Computed values

Task: estimate the r²SCAN on r²SCAN+rVV10 geometries result for 2H-MoTe2 (P63/mmc) with V on 2% of the Mo sites (2.6×10²⁰ cm⁻³) (bulk layered crystal, periodic array of neutral dopants, at the undoped r2SCAN+rVV10 lattice, no spin-orbit coupling) (remark: not checked against measurements).
Answer: number of free holes per dopant 1

Q: What does PBEsol give for the band of the symmetric N-C stretch of CH3 bonded to N (one mode per cell) at the reacting site after the step SiMe3(NMe2) → SiMe3* + NMe2* on clean monoclinic HfO2(-111) surface (1.3 nm² per periodic cell) (remark: such values missed their lab check in r2SCAN+rVV10; the product may have lower forms)?
A: The harmonic wavenumber is 890 cm-1.

Task: estimate the PBEsol result for Sc grain-boundary diffusion in the (11-22)[1-100] symmetric tilt GB of HCP Ru (remark: the same calculation in r2SCAN missed its lab check).
Answer: segregation energy from its most stable site in bulk Ru (negative if bound) -0.55 eV

Q: What does binary-encounter-Bethe (BEB) theory on G0W0 levels//ωB97X-D3(BJ) give for gaseous Rh(C4H6) (name: (butadiene)rhodium) (remark: not checked against measurements)?
A: The total electron-impact ionization cross section at 50 eV is 19.1 Å², the total electron-impact ionization cross section at 70 eV is 19.7 Å², the total electron-impact ionization cross section at 100 eV is 19.0 Å², the total electron-impact ionization cross section at 200 eV is 15.0 Å², the total electron-impact ionization cross section at 500 eV is 8.82 Å² and the total electron-impact ionization cross section at 1000 eV is 5.34 Å².

Q: What does HSE06 give for the polar orthorhombic Pca21 phase of HfO2 in which lanthanum replaces 6.25% of the cations, filling consecutive cation planes normal to c one at a time, and 1.56% of the oxygen atoms are removed for charge balance (fully relaxed Hf30La2O63 supercell)?
A: The mean static permittivity (at fixed strain) is 21.9, the static permittivity along the long axis a (at fixed strain) is 19.3, the static permittivity along b (at fixed strain) is 23.0 and the static permittivity along the polar axis c (at fixed strain) is 23.2.

Q: What does RPBE give for Sb at the coincidence interface of Cu(111) with Ru(0001) (one solute atom per 0.72 nm², matched at 13:12 surface cells, rotated by 16.1°, Ru strained by -2.7% and -2.7%) (remark: not checked against measurements; an idealized interface, with no sites tried inside the Ru)?
A: The segregation energy from a substitutional site in bulk Cu (negative if bound) (most stable site) is -0.54 eV.

Task: estimate the PBEsol on r²SCAN geometries result for Sn diffusion via vacancies in Ir-Al compound IrAl [Pm-3m, cubic] (occupying the Al lattice site, associated with a missing Al atom) (remark: not checked against measurements).
Answer: solute-vacancy binding energy (positive if they attract) 0.43 eV

Q: What does HSE06 (partly with r²SCAN force constants) + T-matrix and Boltzmann transport give for an interstitial C atom (C_i) in beta-silicon nitride [P63/m, hexagonal] (-2 charge state, 1 × 10²⁰ defects per cm³, excluding scattering by free carriers, isotropic average) (remark: the same calculation in r2SCAN missed its lab check on dopants that give free carriers; the defect's scattering is probably a little low; this method makes the pure crystal's conductivity far too high)?
A: The lattice thermal conductivity at 200 K is 120 W/(m K), the lattice thermal conductivity at 400 K is 69.3 W/(m K) and the lattice thermal conductivity at 600 K is 50.4 W/(m K).

Task: estimate the r2SCAN result for substitutional W on the Ga site (W_Ga) in zinc-blende gallium antimonide [F-43m, cubic] (charge state +1, 2 unpaired electrons).
Answer: on-site force constant of W (in any direction) 13.9 eV/Å²

Q: What does transition-state theory on r²SCAN+rVV10 give for a single Mn atom adsorbed on Pt(111) at a biaxial strain of −1.5% (remark: not checked against measurements)?
A: The rate per path of hopping in the easiest direction (25 °C) is 7e+09 s⁻¹, the rate per path of hopping in the easiest direction (100 °C) is 2.3e+10 s⁻¹ and the rate per path of hopping in the easiest direction (250 °C) is 8.8e+10 s⁻¹.

Q: What does HSE06 on r²SCAN geometries give for a Ga atom (bonded to 4 O at 1.80 to 1.93 Å) in amorphous oxide with a metal composition of In:Ga:Zn = 1:3:6 (defect-free quenched configuration #6) (remark: such values missed their lab check; a learned potential made the glass)?
A: The quadrupole coupling C_Q of ⁷¹Ga is -22.2 MHz.

Task: estimate the rev-vdW-DF2 result for the band of the bend of OH bonded to Ga and In (the 2nd highest in wavenumber of 4 such; one mode per cell) at the reacting site before the step O-H* + O-AlCl2* → (O)2AlCl* + HCl (earlier: AlCl3 monomer binds at O-H and loses Cl as HCl) on a-InGaZnO4 with 6.9 surface OH sites per nm² (1.2 nm² per periodic cell) (remark: such values missed their lab check in r2SCAN+rVV10; one small patch, and a learned potential made the glass; other bonds also changed, which the equation doesn't show).
Answer: harmonic wavenumber 944 cm-1

Task: estimate the HSE06 result for an interstitial Zn atom (Zn_i) in rhombohedral lanthanum aluminate [R-3c, rhombohedral].
Answer: distance from the Zn atom to its nearest neighbour, O (charge +2) 1.92 Å, distance from the Zn atom to its nearest neighbour, O (charge +1) 1.97 Å, distance from the Zn atom to its nearest neighbour, O (charge 0) 2.02 Å and distance from the Zn atom to its nearest neighbour, O (charge -1) 2.15 Å

Q: What does PBEsol give for B1 MgO with 4 substitutional Be on the Mg sublattice per 16-formula-unit supercell (one quasi-random cell, (001) film clamped to the lattice of NbN, space group P1, pseudocubic axes a ≤ b, single domain at 0 K and fixed strain) (remark: not checked against measurements; the rock-salt cell is far from its ideal form; the film keeps a shear from its dopants' order; r2SCAN+rVV10 misses the rise in permittivity seen in real (Be,Mg)O films)?
A: The permittivity between fields of ±1 MV/cm (normal to the film) is 8.41, the polarization induced by 1 MV/cm (normal to the film, in the stiffer sense) is 0.65 μC/cm² and the energy density stored at 1 MV/cm (normal to the film, in the stiffer sense) is 0.33 J/cm³.

Q: What does PBEsol on HSE06 geometries give for the Al-H pair (Al_Ti–H_i) in rutile titanium dioxide (charge -1, spin 1/2, about C1 symmetry, nucleus: Ti with 6 O at 1.97 to 2.04 Å, with the most spin)?
A: The net spin on the atom (in its Voronoi cell) is 0.381 electrons.

Task: estimate the r²SCAN molecular dynamics result for the recoil ejection of H from the surface of GaN(10-10) with F on all top-layer Ga sites and H on all top-layer N sites, one atom per site (single trajectory, H bonded to 1 surface N atom and 0.65 Å lower than the highest atom, given 5.469 eV of kinetic energy along the outward normal, 0.99 nm² supercell, T = 0 K).
Answer: kinetic energy of the H along the normal (at 1.79 fs) 3.43 eV, kinetic energy of the H along the normal (at 4.33 fs) 1.35 eV, kinetic energy of the H along the normal (at 8.36 fs) 0.57 eV, kinetic energy of the H along the normal (at 14.17 fs) 0.31 eV and kinetic energy of the H along the normal (at 21.49 fs) 0.22 eV

Task: estimate the r²SCAN+rVV10//rev-vdW-DF2 result for adsorbed Mo(CO)5 splitting into adsorbed Mo(CO)4 and CO on tetragonal MoSi2(110) with Mo/Si termination (remark: this method puts whole depositions too far uphill; a pose with a barely broken bond is lower; a ligand is bound by another atom than usual).
Answer: reaction energy (each species adsorbed separately) -1.37 eV

Q: What does r²SCAN+rVV10 give for one Sc atom on free-standing monolayer h-BN with a four-atom hole (one N and its three neighbours) whose 6 rim atoms each carry one H (where it lands)?
A: The Bader charge of Sc is 0.16 e, the Hirshfeld moment of Sc is 0.93 μB, the net spin moment is 1 μB and the shortest Sc-N distance is 2.35 Å.

Q: What does rev-vdW-DF2//r²SCAN+rVV10 give for the reaction O-H* + O-Al(NMe2)2* → (O)2Al(NMe2)* + HNMe2 (later ligand exchange; following O-H* + Al(NMe2)3 → O-Al(NMe2)2* + HNMe2; the grafted Al is bonded to one O and one OH of the surface) on amorphous SiO2 with 4.1 OH per nm² (1.45 nm² cell) (remark: r2SCAN+rVV10 missed its lab check on barriers; may be largely strain; one patch of a glass that a learned potential made)?
A: The activation barrier (from the start of the path) is 0.17 eV and the reverse barrier (from the adsorbed products) is 0.61 eV.

Task: estimate the PBEsol ΔSCF on r²SCAN+rVV10 geometries result for an N atom (bonded to 2 C and Sn, and to Zr of the surface; one of 2 alike) of intact adsorbed Sn(NMe2)4 on bare monoclinic ZrO2(-111) (coverage 0.75 per nm²) (remark: not checked against measurements).
Answer: core-level N 1s binding-energy shift (relative to N bonded to 2 C and Sn in gaseous Sn(NMe2)4) -0.39 eV

Task: estimate the optB88-vdW//rev-vdW-DF2 result for the reaction cyclo[C(CH3)CH2CH2CH2CH]* → cyclo[C(CH3)CH2CH2CHCH]* + H* on Si-terminated HfSi(210) (axes b < c < a) (remark: not checked against measurements).
Answer: reaction energy (each species adsorbed separately) 0.51 eV

Task: estimate the r²SCAN with HSE06 band edges result for an interstitial Al atom (Al_i) in ordered Mg0.125Zn0.875Se [F-43m, cubic] (ordered alloy, chemical potentials referenced to the elemental phases) (remark: a lower state may be missing; the guest may have taken a host atom's site; an unsure finite-size correction; not checked against measurements).
Answer: formation energy with Fermi level in mid gap 1.49 eV and most stable charge with Fermi level in mid gap 3 e

Task: estimate the HISS result for a Ga dangling bond (backed by two As and one O) near the interface of Al2O3 on cation-terminated In0.5Ga0.5As(001) (0.5 Å into the In0.5Ga0.5As from interface 1, the upper cation-terminated (001) face of In0.5Ga0.5As against Al2O3, total charge 0, reaction: Ga-H + H2O → Ga-OH + H2) (remark: one path at one site in one model; the products have a lower arrangement; not checked against measurements).
Answer: energy of the final state relative to the neutral passivated site alone and H2O in the gas -0.10 eV

Q: What does binary-encounter-Bethe (BEB) theory on G0W0 levels//ωB97X-D3(BJ) give for gaseous SeMe(OSiMe3) (name: methyl(trimethylsiloxo)selenium) (remark: not checked against measurements)?
A: The electron-impact ionization rate coefficient (Maxwellian electrons, kT = 2 eV) is 7.1e-16 m³/s, the electron-impact ionization rate coefficient (Maxwellian electrons, kT = 3 eV) is 5.2e-15 m³/s, the electron-impact ionization rate coefficient (Maxwellian electrons, kT = 5 eV) is 3.2e-14 m³/s and the electron-impact ionization rate coefficient (Maxwellian electrons, kT = 10 eV) is 1.6e-13 m³/s.

Task: estimate the r2SCAN result for oxygen interstitial (O_i) in a-In-Ga-Zn-O with In:Ga:Zn = 3:1:2 (mean value over the sites) (remark: a learned potential made the glass; not checked against measurements; it may sooner change its charge at most sites; a lower hop is often missed).
Answer: lowest single-hop barrier (charge 0, the O-O bond passes to another pair of O) 1.00 eV

Q: What does HSE06 + transition-state theory with a kT/h prefactor give for a regular Si-O bond near the interface of HfO2/SiO2 on the Si(110) surface (1.0 Å into the amorphous SiO2 from interface 1, the upper (110) face of Si against SiO2, total charge 0, reaction: among the atoms of Si-O + H2, a step that breaks H-H and forms O-H and Si-H) (remark: one path at one site in one model; a more direct path may be much lower; may include a change elsewhere in the stack; the reactants have a lower arrangement; not checked against measurements)?
A: The log10 of the zero-point-corrected forward rate per second (at 125 °C) is -5.0 and the log10 of the zero-point-corrected forward rate per second (at 400 °C) is 2.6.

Task: estimate the r2SCAN result for substitutional Y on the Ga site (Y_Ga) in luzonite Ga0.75Al0.25As [P-43m, cubic] (alloy with an ordered atomic arrangement).
Answer: Bader charge of the Y atom (defect charge 0) 1.80 e

Task: estimate the HSE06 on r²SCAN geometries result for the 24 In atoms in amorphous In-Zn-O with In:Zn = 1:2 (defect-free quenched configuration #3) (remark: such values missed their lab check, which had only other elements; a learned potential made the glass).
Answer: mean size of the quadrupole coupling C_Q of ¹¹⁵In (over all) 190 MHz, mean size of the quadrupole coupling C_Q of ¹¹⁵In (over the 9 bonded to 5 O) 215 MHz and mean size of the quadrupole coupling C_Q of ¹¹⁵In (over the 14 bonded to 6 O) 178 MHz

Task: estimate the HSE06 on r²SCAN+rVV10 geometries result for Hf0.5Zr0.5O2 in the tetragonal P42/nmc phase with 3.12% silicon and 3.12% cerium substitution on the cation sublattice (fully relaxed, single Hf15Zr15SiCeO64 SQS) (remark: not checked against measurements; the tetragonal cell is distorted, and is tetragonal only on average).
Answer: highest filled level relative to the polar Pca21 phase's (aligned at the anions) -0.10 eV and lowest empty level relative to the polar Pca21 phase's (aligned at the anions) -0.07 eV

Task: estimate the r²SCAN+rVV10 result for the reaction Zn-O + H2 → Zn-H + H-O of one molecule with one Zn-O bond in amorphous Zn2SiO4 (at one 1.94 Å bond picked as typical, with the attacked Zn bonded to 4 O, and the leaving O to 1 Si and 2 Zn at angles of 101° and 134° to the bond) (remark: barely checked against measurements; a learned potential made the glass; other bonds change too; probably about 0.2 eV too low, to judge by coupled cluster on molecules; the search is unsure in glasses with a metal; reducing the cations instead may be far more favourable).
Answer: transition-state energy (relative to the free gas and the empty glass) 1.75 eV and activation barrier (from the molecule's lowest state beside the bond) 1.35 eV

Task: estimate the HSE06 on r²SCAN geometries result for a Ga atom (bonded to 4 O at 1.81 to 1.89 Å) in amorphous In-Ga-Zn oxide (In:Ga:Zn = 2:3:1) (defect-free, quenched sample 3) (remark: such values missed their lab check; a learned potential made the glass).
Answer: quadrupole coupling C_Q of ⁷¹Ga -17.0 MHz

Task: estimate the r²SCAN on r²SCAN+rVV10 geometries result for a Zr atom (in C6H18N3Zr; bonded to 3 N, and to 2 O of the surface) of the adsorbed product of the step O-H* + Zr(NMe2)4 → O-Zr(NMe2)3* + HNMe2 on hydroxylated wurtzite ZnO(10-10) with 3.0 terminal OH, 3.0 bridging OH and 3.0 H2O per nm² (0.75 nm⁻² coverage) (remark: the product may have lower forms).
Answer: Bader charge of Zr (ground state) 2.45 e, Bader charge of Zr (with the core hole, counting its charge) 2.39 e and adsorbate's gain of Bader electrons with the core hole (which overstates the charge transfer) 0.25